DFT results

solid Fe(C12H12) (C12H12 has SMILES c1c[cH-]c(CCc2ccc[cH-]2)c1), molecular crystal, space group Pbca, 8 formula units per primitive cell by rev-vdW-DF2 (remark: this method missed its lab check on differences between like compounds; this functional's sublimation energies depend on the pseudopotentials) → static sublimation energy (no vibrations) 92.5 kJ/mol, sublimation enthalpy at 298 K (estimated as the static energy minus 2RT) 87.6 kJ/mol, energy to separate the crystal into unrelaxed molecules 93.9 kJ/mol, energy change of a free molecule on relaxing from its shape in the crystal -1.4 kJ/mol
sublimation 1/2 Al2(C4H11OSi)2(CH2SiMe3)4(s) → AlC12H33OSi3(g) (C4H11OSi has SMILES C[Si](C)(C)C[O-], CH2SiMe3 has SMILES C[Si](C)(C)[CH2-]), molecular crystal, space group P-1, 2 formula units per primitive cell, hypothetical packing copied from the Ga analogue by rev-vdW-DF2 (remark: this method missed its lab check on differences between like compounds; this functional's sublimation energies depend on the pseudopotentials) → static sublimation energy (no vibrations) 203.7 kJ/mol, sublimation enthalpy at 298 K 198.2 kJ/mol
sublimation 1/2 Er2(C2H12B2N)6(s) → ErB6C6H36N3(g) (C2H12B2N has SMILES [BH3-][N+]([BH3-])(C)C), molecular crystal, space group Pna21, 4 formula units per primitive cell, an ordered model of a disordered crystal by rev-vdW-DF2 (remark: this method missed its lab check on differences between like compounds; this functional's sublimation energies depend on the pseudopotentials) → static sublimation energy (no vibrations) 122.6 kJ/mol, sublimation enthalpy at 298 K (estimated as the static energy minus 2RT) 117.7 kJ/mol
solid MoSn(tBu)2(C5H5)(Me)(CO)3, molecular crystal, space group C2/c, 4 formula units per primitive cell by PBE0-D4//rev-vdW-DF2 (remark: the same calculation in rev-vdW-DF2 missed its lab check on differences between like compounds) → static sublimation energy (no vibrations) 106.6 kJ/mol, sublimation enthalpy at 298 K (estimated as the static energy minus 2RT) 101.6 kJ/mol, D4 dispersion part of the static sublimation energy 114.2 kJ/mol
solid Pb(C12H28NP2Se2)2 (C12H28NP2Se2 has SMILES CC(C)P(=[Se])(N=P([Se-])(C(C)C)C(C)C)C(C)C), molecular crystal, space group C2/c, 4 formula units per primitive cell by r2SCAN+rVV10//rev-vdW-DF2 (remark: the same calculation in rev-vdW-DF2 missed its lab check on differences between like compounds) → static sublimation energy (no vibrations) 230.6 kJ/mol, sublimation enthalpy at 298 K (estimated as the static energy minus 2RT) 225.6 kJ/mol
solid Pt(C9H12F6NO2)2 (C9H12F6NO2 has SMILES COCCN=C(C)CC([O-])(C(F)(F)F)C(F)(F)F), molecular crystal, space group P-1, 1 formula unit per primitive cell, hypothetical packing copied from the Pd analogue by PBE0-D4//rev-vdW-DF2 (remark: the same calculation in rev-vdW-DF2 missed its lab check on differences between like compounds) → static sublimation energy (no vibrations) 139.7 kJ/mol, sublimation enthalpy at 298 K 133.9 kJ/mol, D4 dispersion part of the static sublimation energy 139.0 kJ/mol
solid Fe(C6H4N)(C5H5) (C6H4N has SMILES [N-]=C=C1C=CC=C1), molecular crystal, space group P212121, 4 formula units per primitive cell by r2SCAN-D4//rev-vdW-DF2 (remark: the same calculation in rev-vdW-DF2 missed its lab check on differences between like compounds) → static sublimation energy (no vibrations) 93.9 kJ/mol, sublimation enthalpy at 298 K 88.3 kJ/mol, D4 dispersion part of the static sublimation energy 50.2 kJ/mol
solid Ga(C13H30N3S)(Me)2 (C13H30N3S has SMILES CC(C)(C)N=S(C)(=NC(C)(C)C)[N-]C(C)(C)C), molecular crystal, space group P21/c, 8 formula units per primitive cell, hypothetical packing copied from the Al analogue, an ordered model of a disordered crystal by r2SCAN-D4//rev-vdW-DF2 (remark: the same calculation in rev-vdW-DF2 missed its lab check on differences between like compounds) → static sublimation energy (no vibrations) 99.4 kJ/mol, sublimation enthalpy at 298 K (estimated as the static energy minus 2RT) 94.5 kJ/mol, D4 dispersion part of the static sublimation energy 69.3 kJ/mol